Computed values

a single Mo adatom on Ta(110) with both in-plane lattice constants reduced by 3% was studied in DFT-PBEsol (remark: not checked against measurements), where its hopping diffusion barrier in the easiest direction equals 0.582 eV.

Within ωB97M-V without VV10//ωB97X-D3(BJ), gaseous Mo(C6H6) (name: (benzene)molybdenum) (remark: not checked against measurements) is found to have a mean static electronic polarizability of 15.7 Å³.

Within DFT-r2SCAN, ZrO2 (Pca2₁) doped with Ce at 12.5% of the cation sublattice ((001) growth plane, 0% biaxial strain, disorder represented by a single quasi-random Zr28Ce4O64 supercell) (remark: not checked against measurements) is found to have a mean static permittivity (at fixed strain) of 28.8, a static permittivity normal to the film (at fixed strain) of 32.5, a mean optical permittivity of 5.29, a static permittivity along the long axis a (at fixed strain) of 23.9, a static permittivity along b (at fixed strain) of 30.1 and a static permittivity along the polar axis c (at fixed strain) of 32.5.

the reaction Co(CH2CHCH2)(CO)* → Co(CH2CHCH2)* + CO* on Al/Co-terminated CoAl(110) was studied in rev-vdW-DF2 (remark: this method puts whole depositions too far uphill; the program warned about an electronic state), where its reaction energy (each species adsorbed separately) equals -0.24 eV.

Within LAK on r2SCAN geometries, a Zn atom (bonded to 5 O; 3.06 Å from the defect) at an O vacancy holding one H (charge +1; as H on metal; the missing O was bonded to 1 In and 2 Zn; nearest metals Zn at 2.0 Å, In at 2.1 Å, Zn at 2.3 Å, Ga at 2.8 Å and Ga at 3.0 Å) in amorphous InGaZnO4 (remark: such values missed their lab check; a learned potential made the glass; the sign means little, as η is near 1) is found to have a quadrupole coupling C_Q of ⁶⁷Zn of 24.5 MHz.

Within B3LYP-D4/C-PCM with no outer waters, the dication [Ni(CH5N)(H2O)5]²⁺ in water (octahedral, triplet, ligand bound by 1 amine N; ligand, in any protonation state: methylamine) is found to have a bond length from Ni to the ligand's amine N of 2.069 Å, a shortest bond length from Ni to water of 2.104 Å and a longest bond length from Ni to water of 2.116 Å.

monoclinic (P21/c) Hf0.5Zr0.5O2 with Gd on 3.12% of the cation sites, Ga on 3.12% of the cation sites and compensating vacancies on 1.56% of the O sites (stress-free, one quasi-random Hf15Zr15GdGaO63 cell) was studied in r2SCAN+rVV10, where its mean Born effective charge of Gd equals 3.96 e, its mean Born effective charge of Hf equals 5.16 e, its mean Born effective charge of Zr equals 5.21 e, its mean Born effective charge of Ga equals 3.58 e and its mean Born effective charge of O equals -2.59 e.

a free-standing (101) film of 6 cation layers cut from tetragonal (P42/nmc) Hf0.5Zr0.5O2 (indexed on a 3.6 × 3.6 × 5.2 Å cell, Hf and Zr in alternate planes, bare, doped with 1 Sr for Hf and 1 O vacancy per 45 Å² cell, dopants in the second cation layer) was studied in one-shot HSE06 on r2SCAN+rVV10 orbitals and geometries (remark: not checked against measurements; the doped film is only metastable; the k-mesh can miss a band edge), where its ionisation energy (face near the dopants) equals 6.93 eV, its ionisation energy (far face) equals 7.89 eV, its electron affinity (face near the dopants) equals 1.53 eV, its electron affinity (far face) equals 2.49 eV and its calculated band gap (counting any surface states) equals 5.40 eV.

the coincidence interface of Si-terminated NiSi2(111) with O-terminated α-quartz SiO2(0001) (matched at 7:4 surface cells, rotated by 19.1°, SiO2 strained by 2.4% and 2.4%) was studied in r2SCAN+rVV10 (remark: not checked against measurements; an idealized interface; a lower structure may exist; the partner has distorted; the bare oxygen-rich face may have a lower form), where its work of cleaving inside the NiSi2, leaving its interfacial layer attached equals 3.10 J/m².

gaseous CH3CHFCH3 (name: 2-fluoropropane) was studied in B2GP-PLYP-D3(BJ)//ωB97X-D3(BJ), where its vertical ionization energy equals 11.91 eV and its adiabatic ionization energy equals 10.81 eV.

gaseous VO2 (name: vanadium dioxide) was studied in B2GP-PLYP-D3(BJ)//ωB97X-D3(BJ) (remark: not checked against measurements; not a one-electron transition, so may not be a spectrum's first strong band), where its vertical electron affinity equals 1.65 eV and its anion vertical detachment energy equals 1.78 eV.

Within PBE0-D3(BJ)//ωB97X-D3(BJ), the gas-phase dissociative ionization e⁻ + TiCpH3 → TiCpH2 + H⁺ + 2 e⁻ (remark: not checked against measurements) is found to have a thermochemical threshold energy at 0 K of 15.89 eV.

The reaction CH3* + H* → CH4(g) (recombinative desorption) at the two atoms of one dimer (In-CH3 and P-H) on otherwise clean InP(001)-2×4 with mixed dimers (2.77 nm² cell) was studied in HSE06-D3(BJ)//r2SCAN+rVV10 (remark: not checked against measurements), where its reaction energy (to the separated products) equals -0.08 eV, its reaction energy (to the adsorbed products, before desorption) equals -0.21 eV and its desorption energy of the gaseous product equals 0.13 eV.

Within transition-state theory on RPBE//r2SCAN+rVV10, the reaction SiH2(g) + H* → SiH3* (insertion in a surface bond) at a surface C atom at a step's edge on H-covered 4H-SiC(0001) with bilayer steps (2.62 nm² cell) (remark: not checked against measurements; a barrierless path may exist; a structure isn't fully relaxed) is found to have a log10 of the rate of crossing the barrier in s⁻¹ (from the gas at 1 Torr, per free site, 1100 °C) of -0.9, a log10 of the rate of crossing the barrier in s⁻¹ (from the gas at 1 Torr, per free site, 1350 °C) of -0.3 and a log10 of the rate of crossing the barrier in s⁻¹ (from the gas at 1 Torr, per free site, 1600 °C) of 0.2.

Within transition-state theory on ωB97M-V//r2SCAN+rVV10, (cyclopentadienyl)tris(dimethylamido)hafnium adsorbed on a full inhibitor layer of acetic acid (bound by AcOH + NH2* → C2H3O2* + NH3; 4.3 per nm²), less one molecule per cell, on amorphous Si3N4 with 4.3×10¹⁴ cm⁻² NH2 and 4.3×10¹⁴ cm⁻² NH (supercell area 1.16 nm², p_gas = 10 Pa) (remark: not checked against measurements; one patch of a glass that a learned potential made; the slab has a lower form; with estimated vibrations) is found to have a log10 of the equilibrium fractional coverage by the intact molecule, ignoring reactions (250 °C) of -5.5.

the gas-phase protolysis SiH2Cl2 + CH3CH(CH3)OH → SiH2ClOCH(CH3)2 + HCl was studied in PW6B95-D3(BJ)//ωB97X-D3(BJ), where its reaction enthalpy at 298 K equals -15.4 kJ/mol.

Within PBEsol on r2SCAN+rVV10 geometries, a freestanding (001) film of orthorhombic TiO2 (brookite, space group Pbca) with a thickness of 10 cation layers (Miller indices referred to a 9.2 × 5.4 × 5.1 Å cell, clean surface) (remark: not checked against measurements) is found to have a surface energy (mean of both faces) of 1.03 J/m² and a magnitude of the difference between its faces' vacuum levels of 0.00 eV.

Within DFT (LDA), polar orthorhombic (Pca21) ZrO2 with Ca on 3.12% of the cation sites and compensating vacancies on 1.56% of the O sites ((001) film with εxx = εyy = 0% in the film plane, one quasirandom Zr31CaO63 supercell, monodomain, index 1 for the long axis, index 3 for the polarization direction relative to fluorite) (remark: not checked against measurements) is found to have a piezoelectric constant e33 of -1.62 C/m², a piezoelectric constant e31 of -0.83 C/m², a piezoelectric constant e32 of -1.68 C/m², a piezoelectric constant e15 of -0.12 C/m² and a piezoelectric constant e24 of 0.75 C/m².

ZrO2 (Pca2₁) doped with Ce at 18.8% of the cation sublattice (zero stress, single Zr26Ce6O64 SQS, lowest-energy unconstrained switching path found, 32 f.u. reversed) was studied in HSE06 on r2SCAN+rVV10 geometries (remark: not checked against measurements), where its switching barrier equals 9.2 meV per formula unit.

Within rev-vdW-DF2, CHC adsorbed on Rh(111) precovered with 4.0 CH3C per nm² (1.01 nm² cell) is found to have a shortest bond from adsorbate C to surface Rh of 1.93 Å, a C-C bond length within the adsorbate of 1.39 Å and a C-H bond length within the adsorbate of 1.09 Å.

Within PBEsol ΔSCF on r2SCAN+rVV10 geometries, a surface Ru atom (bonded to 9 Ru, and to 2 O of the adsorbate; 1.1 Å below the adsorbate-free surface's top heavy atom) beside reacted O2 (split into 2 × O (on Ru)) on Ru(0001), with a quarter layer of O in hcp hollows (2×2) (coverage 0.99 per nm²) (remark: other products may be lower) is found to have a core-level Ru 3d5/2 binding energy (from the Fermi level, calibrated to one measured line) of 280.13 eV and a core-level Ru 3d5/2 binding-energy shift (relative to the substrate's own line) of 0.14 eV.

Within r2SCAN-D4/SMD//B3LYP-D4 with no outer waters and a literature proton hydration energy, the aqueous half-reaction [Ru(OH)3(H2O)3]⁺ + e⁻ ⇌ [Ru(OH)3(H2O)3] (remark: the same calculation in ωB97M-V/SMD missed its lab check; the method's mean absolute error on like measurements is 0.26 V) is found to have a standard reduction potential vs SHE of -0.06 V.

Within DFT-r2SCAN, Li on Zr's site in monoclinic ZrO2 [P21/c] (net spin 1 μB at charge 0 and 0 μB at charge -1) (remark: from an extrapolated curve; such barriers missed their lab check, and real ones can be far lower) is found to have a Marcus capture barrier (electron capture at charge 0) of 0.86 eV.

A Si atom (bonded to H and 3 N) of intact adsorbed SiH(NMe2)3 on pristine NiAl(110) (adsorbed at a surface density of 1.08 × 10¹⁴ per cm²) was studied in RPBE ΔSCF on r2SCAN+rVV10 geometries (remark: its lab check passed, but had no case like this; at best metastable, as a reacted form is lower; the hole is probably overscreened in this small cell), where its core-level Si 2p3/2 binding energy (from the Fermi level, calibrated to one measured line) equals 102.15 eV.